Calculated properties

Compound & Symmetry & System & Theory & Remark & Result & measured \\
\hline
NbMgI4 & R-3m & - & rVV10 & - & density of states N(E) averaged over approximately EF ± 0.2 eV 0.508 states/eV per atom; Voigt–Reuss–Hill shear modulus 12.52 GPa; isotropic Young's modulus in the Voigt–Reuss–Hill (VRH) scheme 31.96 GPa; C11 53.07 GPa; C12 14.92 GPa; C13 12.30 GPa & - \\
MnP-type nickel monosilicide & - & - & HISS & - & density of states N(E) averaged over approximately EF ± 0.2 eV 0.167 states/eV per atom & - \\
AlRuNb & P-6m2 & - & GGA-PBEsol & - & density of states N(E) averaged over approximately EF ± 0.2 eV 0.887 states/eV per atom; mean Fermi velocity ⟨vF⟩ 3.842 10⁵ m/s; Voigt–Reuss–Hill shear modulus 30.45 GPa; isotropic Young's modulus in the Voigt–Reuss–Hill (VRH) scheme 86.97 GPa; C11 310.4 GPa; C12 202.2 GPa & - \\
SnCo2LaSi & I4mm & on the lattice of LaCo2SiGe & HSE & - & density of states N(E) averaged over approximately EF ± 0.2 eV 0.259 states/eV per atom & - \\
CuAuMg2 & P4/mmm & on the lattice of Mg2AuAg & GGA-PBEsol & - & density of states N(E) averaged over approximately EF ± 0.2 eV 0.305 states/eV per atom; mean Fermi velocity ⟨vF⟩ 11.03 10⁵ m/s; free-carrier plasma energy averaged over all directions 8.030 eV; basal-plane Drude plasma energy ħω_p 8.059 eV; ħω_p,c 7.970 eV; (ρλ)_avg over directions 9.343 10⁻¹⁶ Ω m² & - \\
ZrBe5 & P6/mmm & - & GGA-PBEsol & - & density of states N(E) averaged over approximately EF ± 0.2 eV 0.285 states/eV per atom; free-carrier plasma energy averaged over all directions 3.435 eV; basal-plane Drude plasma energy ħω_p 3.397 eV; ħω_p,c 3.509 eV; (ρλ)_avg over directions 19.75 10⁻¹⁶ Ω m²; in-plane ρ0 × λ (⊥ c) 20.05 10⁻¹⁶ Ω m² & - \\
MnGaGe & P4/nmm & -3.6% biaxial strain in the (100) plane & r²SCAN & - & density of states N(E) averaged over approximately EF ± 0.2 eV 0.474 states/eV per atom; spin polarization near EF -10.04 %; largest on-site spin moment 3.024 μ_B; strain energy 21.76 meV/atom; mean in-plane normal stress in the tension-positive convention -6.858 GPa & unstrained MnGaGe (Cu2Sb type, P4/nmm): ordered moment 1.66 μB (for Mn, M(I) site) \\
NiPdGe2 & Pmc2_1 & - & GGA-PBEsol & - & density of states N(E) averaged over approximately EF ± 0.2 eV 0.303 states/eV per atom & - \\
SrZn2GaSi & I4mm & +2.4% uniaxial strain along [100], other dimensions held & optB86b-vdW & - & density of states N(E) averaged over approximately EF ± 0.2 eV 0.263 states/eV per atom & - \\
CdCuOS & P4/nmm & - & HSE & doubtful: it relaxed to a cell whose proportions differ from the given one's by over 8% & density of states N(E) averaged over approximately EF ± 0.2 eV 0.155 states/eV per atom; Voigt–Reuss–Hill shear modulus 18.04 GPa; isotropic Young's modulus in the Voigt–Reuss–Hill (VRH) scheme 46.59 GPa; C11 201.5 GPa; C12 92.55 GPa; C13 0.81 GPa & - \\
Pt2LaMgP2 & P-3m1 & on the lattice of MgLaNi2P2 & DFT-LDA & - & density of states N(E) averaged over approximately EF ± 0.2 eV 0.361 states/eV per atom & - \\
Rh3TaTi2 & P4/mmm & - & r2SCAN+SOC & - & density of states N(E) averaged over approximately EF ± 0.2 eV 0.963 states/eV per atom & - \\
AuTa & P4/nmm & -2.4% uniaxial strain along [100] & HSE & - & density of states N(E) averaged over approximately EF ± 0.2 eV 0.604 states/eV per atom; mean Fermi velocity ⟨vF⟩ 5.313 10⁵ m/s; uniaxial stress (tension positive) -5.080 GPa & - \\
Heusler InPd2Gd & - & +2% biaxial strain in the (001) plane, other dimensions held & GGA-PBEsol & - & density of states N(E) averaged over approximately EF ± 0.2 eV 0.581 states/eV per atom; mean Fermi velocity ⟨vF⟩ 6.120 10⁵ m/s; spin polarization near EF -1.98 %; largest on-site spin moment 7.000 μ_B; strain energy 11.01 meV/atom; mean in-plane normal stress in the tension-positive convention 4.415 GPa & - \\
TiMoSe2Te2 & P-6m2 & - & r2SCAN+rVV10 & - & density of states N(E) averaged over approximately EF ± 0.2 eV 0.297 states/eV per atom & - \\
Cu3Ir & Pmm2 & - & HISS & - & density of states N(E) averaged over approximately EF ± 0.2 eV 0.388 states/eV per atom & - \\
PdPt & P-6m2 & - & r²SCAN & - & density of states N(E) averaged over approximately EF ± 0.2 eV 1.874 states/eV per atom; mean Fermi velocity ⟨vF⟩ 2.934 10⁵ m/s; Voigt–Reuss–Hill shear modulus 45.75 GPa; isotropic Young's modulus in the Voigt–Reuss–Hill (VRH) scheme 128.6 GPa; C11 337.9 GPa; C12 221.1 GPa & - \\
Mg2Sc6NO & Fm-3m & - & AM05 & doubtful: the average over energy may be far from the value at the Fermi level itself, and can even change the other way & density of states N(E) averaged over approximately EF ± 0.2 eV 0.762 states/eV per atom & - \\
Ga2Mo5Hf & P-4m2 & on the lattice of HfCr5Ga2 & HSE12s & doubtful & density of states N(E) averaged over approximately EF ± 0.2 eV 0.401 states/eV per atom & - \\
Ru3MoSi4 & R3 & - & HISS & - & density of states N(E) averaged over approximately EF ± 0.2 eV 0.334 states/eV per atom & - \\
CaZnSi & Imma & - & HSE & - & density of states N(E) averaged over approximately EF ± 0.2 eV 0.256 states/eV per atom & - \\
CaCuAl4Ge2 & R-3m & - & r²SCAN & - & density of states N(E) averaged over approximately EF ± 0.2 eV 0.193 states/eV per atom & - \\
HfNbFe & Imma & - & LAK & - & density of states N(E) averaged over approximately EF ± 0.2 eV 0.740 states/eV per atom & - \\
ordered Ge0.75Si0.25C & Pm & - & HSE & - & density of states N(E) averaged over approximately EF ± 0.2 eV 0.164 states/eV per atom & - \\